DFT results

Within r2SCAN, Ba4PbO5 (I4/m) (remark: doubtful) is found to have a hole effective mass (harmonic mean over directions) of 0.856 m0.
ordered SnZnSe1.75Te0.25 (P3m1) (at the lattice parameters of Hg4Zn4Se7Te) was studied in LDA, where its density of electronic states g(E) within roughly 0.4 eV on either side of the Fermi level equals 0.164 states/eV per atom.